Calculated properties

| Formula | System | Theory | Remark | Result |
|---|---|---|---|---|
| amorphous HfO2 with 6.7 OH per nm² | reaction [C3H4F3S]* + HfCl4 → Cl* + [C3H4F3S]HfCl3 at a full inhibitor layer of CF3C2H4SH (bound by CF3C2H4SH + OH* → C3H4SF3* + H2O; 3.3 per nm²), less one molecule per cell,, 1.19 nm² cell | HSE06-D3(BJ)//r²SCAN+rVV10 | not checked against measurements; one patch of a glass that a learned potential made | reaction energy (from the separated reactants to the separated products) 0.69 eV |
| bare Cu(110) | reaction MoCl5 → MoCl4* + Cl* at a full inhibitor layer of (dimethylamino)trimethylsilane (bound by SiMe3(NMe2) → SiC5H14N* + ½ H2; 1.9 per nm²), 1.08 nm² cell | optB88-vdW//r²SCAN+rVV10 | not checked against measurements; the inhibitors move aside, over an unknown barrier | reaction energy (from the separated reactants to the adsorbed products) -2.99 eV |
| θ-TaN(0001) bearing a full NH overlayer in the N sites of the following layer | reaction N-H* + Ru(EtCp)2 → N-Ru(EtCp)* + EtCpH (Ru(EtCp)2 = bis(ethylcyclopentadienyl)ruthenium), 0.89 nm² surface unit cell | rev-vdW-DF2//r²SCAN+rVV10 | not checked against measurements; its electronic state is in doubt | reaction energy (from the separated reactants to the adsorbed products) 0.89 eV; reaction energy (from the separated reactants to the separated products) 1.53 eV; reaction energy (from the separated reactants to the separated products, with the surface annealed) 1.13 eV; desorption energy of the gaseous product 0.64 eV |
| clean (110) surface of molybdenum | reaction [C4H9S]* + Si(NCO)4 → NCO* + [C4H9S]Si(NCO)3 at a full inhibitor layer of butanethiol (bound by BuSH → C4H9S* + ½ H2; 5.9 per nm²), 1.54 nm² surface unit cell | rev-vdW-DF2//r²SCAN+rVV10 | not checked against measurements | reaction energy (from the separated reactants to the adsorbed products) 1.21 eV; reaction energy (from the separated reactants to the separated products) 2.00 eV |
| amorphous SiO2 with 4.1 OH/nm² | reaction O-H* + Mn(EtCp)2 → O-Mn(EtCp)* + EtCpH (Mn(EtCp)2 = bis(ethylcyclopentadienyl)manganese), 1.45 nm² surface unit cell | rev-vdW-DF2//r²SCAN+rVV10 | not checked against measurements; one patch of a glass that a learned potential made; the gas's spin state is unsure; the slab has a lower form | reaction energy (from the separated reactants to the adsorbed products) -1.58 eV; reaction energy (from the separated reactants to the separated products) -0.36 eV; reaction energy (from the separated reactants to the separated products, with the surface annealed) -0.62 eV |
| clean TiN (100) facet | reaction C6H18NSi2* → CH3* + C5H15NSi2* at a full inhibitor layer of hexamethyldisilazane (bound by SiMe3(NHSiMe3) → Si2C6H18N* + ½ H2; 1.7 per nm²), 1.78 nm² surface unit cell | RPBE//r²SCAN+rVV10 | r2SCAN+rVV10 missed its lab check on layers' densities and losses; the products may lie far above their lowest places | reaction energy (to the adsorbed products) 1.38 eV |
| wurtzite CoO(0001) with 5.7 bridging OH per nm² (a model of cobalt's native oxide), carrying the product of Ru(dmbd)(CO)3 → Ru(dmbd)(CO)2* + CO | reaction Ru(dmbd)(CO)2* + H2 → Ru(dmbd)(CO)2(H2) (which leaves the surface), 1.40 nm² surface unit cell | rev-vdW-DF2//r²SCAN+rVV10 | not checked against measurements; its electronic state is in doubt; other bonds change too; this method nearly closes the oxide's gap | reaction energy (from the separated reactants to the separated products) 1.29 eV; desorption energy of the gaseous product 0.97 eV |
| clean (110) surface of tungsten | reaction MoF6 → MoF5* + F* at a full inhibitor layer of butylphosphonic acid (bound by BuPO3H2 → PC4H10O3* + ½ H2; 5.4 per nm²), 1.48 nm² surface unit cell | r²SCAN+rVV10 | not checked against measurements; the inhibitors move aside, over an unknown barrier | reaction energy (from the separated reactants to the adsorbed products) -1.22 eV |
| (2×1)-reconstructed Si0.5Ge0.5(100) with each dimer atom capped by one H | reaction Ge-H* + MoCl5 → Ge-Cl* + MoHCl4, 1.22 nm² surface unit cell | HSE06-D3(BJ)//r²SCAN+rVV10 | not checked against measurements; one random arrangement of the alloy | reaction energy (from the separated reactants to the adsorbed products) -1.06 eV; reaction energy (from the separated reactants to the separated products) -0.22 eV; desorption energy of the gaseous product 0.85 eV |
| bare Ru(0001) | reaction AlHMe2 → AlCH4* + CH2* + H* (in which further bonds part too; AlHMe2 = hydridodimethylaluminium), 1.01 nm² cell | r²SCAN+rVV10 | not checked against measurements | reaction energy (from the separated reactants to the adsorbed products) -3.99 eV |
| (OH + H)/Si(100)-(2×1) (1 OH and 1 H per dimer, all OH on the same side of the row) | reaction Si-H* + MoCl5 → Si-MoCl4* + HCl, 1.18 nm² surface unit cell | HSE06-D3(BJ)//r²SCAN+rVV10 | not checked against measurements | reaction energy (from the separated reactants to the adsorbed products) -0.71 eV |
| clean (0001) surface of cobalt | reaction C2H3O2* + H2 → AcOH + H* at a full inhibitor layer of acetic acid (bound by AcOH → C2H3O2* + ½ H2; 6.8 per nm²), 1.47 nm² surface unit cell | rev-vdW-DF2//r²SCAN+rVV10 | r2SCAN+rVV10 missed its lab check on layers' densities and losses; other bonds change too | reaction energy (from the separated reactants to the separated products) 0.28 eV; desorption energy of the gaseous product 0.46 eV |
| amorphous MoO3 with an OH density of 4.1 nm⁻², as a model of native Mo oxide | reaction [C5H5N]* + Ru(tmm)(CO)3 → [C5H5N]Ru(tmm)(CO)2* + CO (Ru(tmm)(CO)3 = tricarbonyl(trimethylenemethane)ruthenium) at a full inhibitor layer of pyridine (bound by pyridine → C5H4N* + H*; 2.0 per nm²), less one molecule per cell,, 1.46 nm² surface unit cell | rev-vdW-DF2//r²SCAN+rVV10 | not checked against measurements; one patch of a glass that a learned potential made | reaction energy (from the separated reactants to the adsorbed products) 1.36 eV |
| bare NiSi(010), in the setting Pnma, whose b is the shortest axis | reaction C4H9S* → C4H9* + S* at a full inhibitor layer of butanethiol (bound by BuSH → C4H9S* + H*; 4.4 per nm²), 1.13 nm² cell | RPBE//r²SCAN+rVV10 | r2SCAN+rVV10 missed its lab check on layers' densities and losses; the products may lie far above their lowest places; the slab has a lower form | reaction energy (to the adsorbed products) 0.26 eV |
| disordered RuO2 on Ru(0001) with an OH density of 3.8 nm⁻² (ruthenium native-oxide model) | reaction O-H* + Hf(NEtMe)4 → O-Hf(NEtMe)3* + HNEtMe (Hf(NEtMe)4 = tetrakis(ethylmethylamido)hafnium), 1.57 nm² surface unit cell | r²SCAN+rVV10 | not checked against measurements; one patch of a glass that a learned potential made | reaction energy (from the separated reactants to the separated products) -1.68 eV; reaction energy (from the separated reactants to the separated products, with the surface annealed) -2.19 eV |
| amorphous Al2O3 with 7.2 OH/nm² | reaction O-H* + SiMe3(NMe2) → O-SiMe3* + HNMe2 (SiMe3(NMe2) = (dimethylamino)trimethylsilane), 1.11 nm² surface unit cell | HSE06-D3(BJ)//r²SCAN+rVV10 | not checked against measurements; one patch of a glass that a learned potential made; the slab has a lower form | reaction energy (from the separated reactants to the adsorbed products) -1.98 eV; desorption energy of the gaseous product 0.86 eV |